First-principles data

r²SCAN run on HfZr₂C₂ [#15] finished: formation energy = -0.85 eV/atom